r2SCAN shifted to the HSE06 gap predicts that Al1 Ba1 Ga1 O4 in #5 has a refractive index n (λ → ∞) of 1.70, a high-frequency dielectric constant of 2.91, a real part of the complex refractive index at 589 nm of 1.73, a long-wavelength birefringence of 0.029, a double refraction for 589 nm light of 0.030 and an Abbe number Vd of 49.
r2SCAN+U shifted to the HSE06 gap gives In1 Mo1 O4 in #164 a refractive index n (λ → ∞) of 1.97, a high-frequency dielectric constant of 3.87, a real part of the complex refractive index at 589 nm of 2.03, a long-wavelength birefringence of 0.024, a double refraction for 589 nm light of 0.017 and an Abbe number Vd of 21.
r2SCAN+U+rVV10 shifted to the HSE06 gap gives Ni(N2H5)2(SO4)2 in P-1 a refractive index n (λ → ∞) of 1.63, a high-frequency dielectric constant of 2.66, a real part of the complex refractive index at 589 nm of 1.64, a long-wavelength birefringence of 0.016, a double refraction for 589 nm light of 0.016 and an Abbe number Vd of 73.
r2SCAN+rVV10 shifted to the HSE06 gap predicts that C6H16F4N2Si in P21 has a refractive index n (λ → ∞) of 1.52, a high-frequency dielectric constant of 2.32, a real part of the complex refractive index at 589 nm of 1.53, a long-wavelength birefringence of 0.010, a double refraction for 589 nm light of 0.011 and an Abbe number Vd of 86.
r2SCAN+rVV10 shifted to the HSE06 gap gives C8H10BrNO in #2 a refractive index n (λ → ∞) of 1.81, a high-frequency dielectric constant of 3.26, a real part of the complex refractive index at 589 nm of 1.86, a long-wavelength birefringence of 0.344, a double refraction for 589 nm light of 0.394 and an Abbe number Vd of 20.
r2SCAN shifted to the HSE06 gap gives F4 Fr2 Mg1 in #139 a refractive index n (λ → ∞) of 1.58, a high-frequency dielectric constant of 2.51, a real part of the complex refractive index at 589 nm of 1.60, a long-wavelength birefringence of 0.001, a double refraction for 589 nm light of 0.001 and an Abbe number Vd of 78.
r2SCAN+U shifted to the HSE06 gap predicts that Br4 I2 Rb2 U1 in #12 has a refractive index n (λ → ∞) of 1.80, a high-frequency dielectric constant of 3.23, a real part of the complex refractive index at 589 nm of 1.85, a long-wavelength birefringence of 0.036, a double refraction for 589 nm light of 0.046 and an Abbe number Vd of 21.
r2SCAN+rVV10 shifted to the HSE06 gap gives TmSc2In3Se6 in C2/m a refractive index n (λ → ∞) of 3.12, a high-frequency dielectric constant of 9.70, a real part of the complex refractive index at 589 nm of 3.80, a long-wavelength birefringence of 0.262, a double refraction for 589 nm light of 0.570 and a direct absorption onset at α = 1 μm⁻¹ of 1.77 eV.
r2SCAN shifted to the HSE06 gap gives Bi1 Ir1 O8 Y2 in #65 a refractive index n (λ → ∞) of 2.45, a high-frequency dielectric constant of 6.01, a real part of the complex refractive index at 589 nm of 2.82, a long-wavelength birefringence of 0.611, a double refraction for 589 nm light of 0.860 and a direct absorption onset at α = 1 μm⁻¹ of 2.30 eV.
r2SCAN shifted to the HSE06 gap gives Ag2 S1 in #129 a refractive index n (λ → ∞) of 2.67, a high-frequency dielectric constant of 7.12, a real part of the complex refractive index at 589 nm of 3.05, a long-wavelength birefringence of 0.272, a double refraction for 589 nm light of 0.536 and a direct absorption onset at α = 1 μm⁻¹ of 2.33 eV. As measured, Ag2 S1 (P21/c) has a refractive index of 3.55 (at 589 nm, only one index listed).
r2SCAN+rVV10 shifted to the HSE06 gap predicts that C26H16N4O4 in #2 has a refractive index n (λ → ∞) of 1.94, a high-frequency dielectric constant of 3.76, a real part of the complex refractive index at 589 nm of 2.10, a long-wavelength birefringence of 0.406, a double refraction for 589 nm light of 0.617 and a direct absorption onset at α = 1 μm⁻¹ of 2.42 eV.
r2SCAN+rVV10 shifted to the HSE06 gap predicts that Hf1 In3 Se8 Y3 in #166 has a refractive index n (λ → ∞) of 2.89, a high-frequency dielectric constant of 8.37, a real part of the complex refractive index at 589 nm of 3.43, a long-wavelength birefringence of 0.226, a double refraction for 589 nm light of 0.595 and a direct absorption onset at α = 1 μm⁻¹ of 1.80 eV.
r2SCAN+rVV10 shifted to the HSE06 gap predicts that Cu1 Fr1 Pu1 S3 in #63 has a refractive index n (λ → ∞) of 2.61, a high-frequency dielectric constant of 6.79, a real part of the complex refractive index at 589 nm of 3.42, a long-wavelength birefringence of 0.635, a double refraction for 589 nm light of 1.957 and a direct absorption onset at α = 1 μm⁻¹ of 1.72 eV.
r2SCAN+rVV10 shifted to the HSE06 gap gives Ca3La2UP6 in C2/m a refractive index n (λ → ∞) of 3.36, a high-frequency dielectric constant of 11.3, a real part of the complex refractive index at 589 nm of 3.82, a long-wavelength birefringence of 0.162, a double refraction for 589 nm light of 0.913 and a direct absorption onset at α = 1 μm⁻¹ of 1.34 eV.
r2SCAN+rVV10 shifted to the HSE06 gap predicts that B2 F8 Mg1 in #15 has a refractive index n (λ → ∞) of 1.33, a high-frequency dielectric constant of 1.77, a real part of the complex refractive index at 589 nm of 1.33, a long-wavelength birefringence of 0.010, a double refraction for 589 nm light of 0.010 and an Abbe number Vd of 160.
r2SCAN shifted to the HSE06 gap + SOC gives Br6 Ga1 Li1 Pb2 in #146 a refractive index n (λ → ∞) of 2.22, a high-frequency dielectric constant of 4.94, a real part of the complex refractive index at 589 nm of 2.40, a long-wavelength birefringence of 0.016, a double refraction for 589 nm light of 0.018 and a direct absorption onset at α = 1 μm⁻¹ of 2.51 eV.
r2SCAN+rVV10 shifted to the HSE06 gap predicts that Br2 H1 Pr1 in #160 has a refractive index n (λ → ∞) of 2.07, a high-frequency dielectric constant of 4.29, a real part of the complex refractive index at 589 nm of 2.14, a long-wavelength birefringence of 0.097, a double refraction for 589 nm light of 0.115 and an Abbe number Vd of 23.
r2SCAN+U shifted to the HSE06 gap gives Cr3 Mn3 Nb2 O16 in #1 a refractive index n (λ → ∞) of 2.41, a high-frequency dielectric constant of 5.81, a real part of the complex refractive index at 589 nm of 2.82, a long-wavelength birefringence of 0.259, a double refraction for 589 nm light of 0.961 and a direct absorption onset at α = 1 μm⁻¹ of 2.01 eV.
r2SCAN+rVV10 shifted to the HSE06 gap predicts that Cl1 Gd1 H2 O2 in #62 has a refractive index n (λ → ∞) of 1.82, a high-frequency dielectric constant of 3.30, a real part of the complex refractive index at 589 nm of 1.84, a long-wavelength birefringence of 0.035, a double refraction for 589 nm light of 0.037 and an Abbe number Vd of 56.
r2SCAN+rVV10 shifted to the HSE06 gap gives C38H34N6O2 in #2 a refractive index n (λ → ∞) of 2.10, a high-frequency dielectric constant of 4.41, a real part of the complex refractive index at 589 nm of 2.15, a long-wavelength birefringence of 0.681, a double refraction for 589 nm light of 1.192 and a direct absorption onset at α = 1 μm⁻¹ of 0.90 eV.
r2SCAN shifted to the HSE06 gap gives RbKCdF4 in I4mm a refractive index n (λ → ∞) of 1.45, a high-frequency dielectric constant of 2.09, a real part of the complex refractive index at 589 nm of 1.45, a long-wavelength birefringence of 0.004, a double refraction for 589 nm light of 0.004 and an Abbe number Vd of 80.
r2SCAN shifted to the HSE06 gap + SOC gives Ca1 Cl6 Tl1 Y1 in #163 a refractive index n (λ → ∞) of 1.75, a high-frequency dielectric constant of 3.06, a real part of the complex refractive index at 589 nm of 1.78, a long-wavelength birefringence of 0.011, a double refraction for 589 nm light of 0.010 and an Abbe number Vd of 31.
r2SCAN shifted to the HSE06 gap predicts that La1 O2 Pu1 Te1 in #107 has a refractive index n (λ → ∞) of 2.45, a high-frequency dielectric constant of 5.98, a real part of the complex refractive index at 589 nm of 2.65, a long-wavelength birefringence of 0.142, a double refraction for 589 nm light of 0.216 and a direct absorption onset at α = 1 μm⁻¹ of 2.39 eV.
r2SCAN shifted to the HSE06 gap gives N1 O1 P1 in #9 a refractive index n (λ → ∞) of 1.72, a high-frequency dielectric constant of 2.96, a real part of the complex refractive index at 589 nm of 1.74, a long-wavelength birefringence of 0.151, a double refraction for 589 nm light of 0.163 and an Abbe number Vd of 59.